Simulation summary

1. Na2SVO4F3 (space group P-1), neutral O vacancy (site 1 of 4), 44-atom cell: r²SCAN mean outward shift of the defect site's first shell of neighbours -0.395 Å, largest shift of a host atom 0.695 Å
2. TaCr3Al2C2 (space group P3m1, trigonal), neutral missing carbon atom (next to 3 Cr and 3 Ta), supercell of 32 atoms: r²SCAN mean outward shift of the defect site's first shell of neighbours -0.090 Å, largest shift of a host atom 0.163 Å
3. Mo5RuIrAl (space group Pmm2, orthorhombic), neutral molybdenum-on-ruthenium antisite defect, supercell of 32 atoms: r²SCAN mean outward shift of the defect site's first shell of neighbours 0.008 Å, largest shift of a host atom 0.033 Å
4. Pb4S3Te (space group Pm), neutral Te-on-S antisite (site 1 of 3), 32-atom cell: r2SCAN+rVV10 mean outward shift of the defect site's first shell of neighbours 0.123 Å, largest shift of a host atom 0.270 Å
5. Pd4Ag3Te (space group I4/mmm, tetragonal), neutral missing tellurium atom, supercell of 32 atoms: r²SCAN mean outward shift of the defect site's first shell of neighbours 0.004 Å, largest shift of a host atom 0.254 Å
6. RbKAuSb (space group Ama2, orthorhombic), neutral missing gold atom, supercell of 32 atoms: r²SCAN mean outward shift of the defect site's first shell of neighbours -0.007 Å, largest shift of a host atom 0.056 Å
7. Mo2Ru2CN (space group Pm, monoclinic), neutral missing ruthenium atom (next to 1 C and 2 N), supercell of 36 atoms: r²SCAN mean outward shift of the defect site's first shell of neighbours 0.057 Å, largest shift of a host atom 0.101 Å
8. TaNb3W2C3 (space group P3m1), neutral W-on-Nb antisite (site 3 of 3), 36-atom cell: r²SCAN mean outward shift of the defect site's first shell of neighbours -0.021 Å, largest shift of a host atom 0.027 Å